Computed values

## Co(CO)₃(NO)(ads) on surface-fluorinated α-phase Al₂O₃(0001) with 15.3 bridging F per 100 Å², adsorbed as the whole molecule, 0.73 per square nanometre
r2SCAN+rVV10 results
shortest nonbonded C···F distance between adsorbate C and surface F: 3.03 Å

## acetylacetone (enol) adsorbed on fluorinated rutile TiO2(110), with 5.2 terminal F and 5.2 bridging F per nm², adsorbed as the whole molecule, 0.87 per square nanometre
r2SCAN+rVV10 results
remark: the gap nearly closes, so it's sensitive to the cell and method; the surface is metastable, as it has a lower form
shortest nonbonded C···F distance between adsorbate C and surface F: 2.87 Å